| Compound | Space group | Functional | Result |
|---|---|---|---|
| Sn<sub>2</sub>Sc<sub>6</sub>C | Fm-3m, cubic | r²SCAN | volume 20.6 Å³/atom |
| CaHfZrIr2 | I-4m2 | r²SCAN | quadrupole coupling size (Hf) 1294 MHz; highest NQR line (Hf) 277 MHz; field gradient Vzz (Zr) 7.58 ×10²¹ V/m²; field gradient's asymmetry (Zr) 0.00; quadrupole coupling size (Zr) 32.3 MHz; highest NQR line (Zr) 9.68 MHz |
| CuCaGe<sub>3</sub> | I4mm, tetragonal | r²SCAN | quadrupole coupling size (Cu) 9.53 MHz; highest NQR line (Cu) 4.77 MHz |
| BaAg3F6 | Cmmm | r2SCAN shifted to the HSE06 gap | refractive index at 589 nm (along a) 1.00; refractive index at 589 nm (along b) 1.22; refractive index at 589 nm (along c) 0.76 |
| YbNa<sub>4</sub>Ge<sub>2</sub>Se<sub>6</sub> | C2, monoclinic | r²SCAN | computed least direct gap with spin-orbit coupling 0.17 eV |
| SnMnZr | P6<sub>3</sub>/mmc, hexagonal | r²SCAN | energy of formation -0.39 eV/atom |
| PbCrF5 | C2/c | r2SCAN+U | volume 15.3 Å³/atom |
| Bi<sub>2</sub>TeSe<sub>2</sub> | R3m, rhombohedral | r2SCAN+rVV10 | electron mass (in the ab plane) 0.15 m_e; electron mass (along c) 0.45 m_e |
| CsRbI<sub>2</sub>O<sub>6</sub> | Pm, monoclinic | r²SCAN | field gradient Vzz (Cs) 2.70 ×10²¹ V/m²; field gradient's asymmetry (Cs) 0.37; quadrupole coupling size (Cs) 0.224 MHz; highest NQR line (Cs) 0.047 MHz; field gradient Vzz (Rb) 1.59 ×10²¹ V/m²; field gradient's asymmetry (Rb) 0.67 |
| Ir<sub>2</sub>Y<sub>2</sub>Ge | C2/c, monoclinic | r²SCAN | field gradient Vzz (Y) 7.68 ×10²¹ V/m²; field gradient's asymmetry (Y) 0.99; field gradient Vzz (Ge) -4.82 ×10²¹ V/m²; field gradient's asymmetry (Ge) 0.48; quadrupole coupling size (Ge) 22.9 MHz; highest NQR line (Ge) 3.74 MHz |
| C8H16O5Sn | C2/c | r2SCAN+rVV10 | bulk over shear modulus 2.53; longitudinal sound speed 4.08 km/s; transverse sound speed 2.07 km/s; mean sound speed 2.32 km/s; Debye temperature 334 K; minimum lattice thermal conductivity 1.1 W/(m K) |
| SrSi2 | P4332 | r²SCAN | nearest neighbours (Si–Si) 2.39 Å; nearest neighbours (Sr–Si) 3.26 Å |
| Au<sub>3</sub>AgBa<sub>2</sub>As<sub>4</sub> | P-4m2, tetragonal | r²SCAN | interband ε2 (3 eV) 11; interband ε2 (5 eV) 7.0 |
| Ag<sub>3</sub>Cr(NH<sub>3</sub>)<sub>6</sub>(CN)<sub>6</sub>·2H<sub>2</sub>O | P-1, triclinic | r2SCAN+rVV10 | elastic constant (C45) -1.7 GPa; elastic constant (C46) 0.2 GPa; elastic constant (C56) 2.0 GPa |
| In<sub>2</sub>RhCa | Cmcm, orthorhombic | r²SCAN | plasma frequency 4.65 eV; rms Fermi velocity 6.38 ×10⁵ m/s; resistivity times mean free path 15.3 ×10⁻¹⁶ Ω m²; lowest plasma frequency 3.36 eV; highest plasma frequency 5.22 eV; resistivity times mean free path along best axis 11.7 ×10⁻¹⁶ Ω m² |
| EuRuSn3 | Pm-3n | r²SCAN | energy of formation -0.48 eV/atom |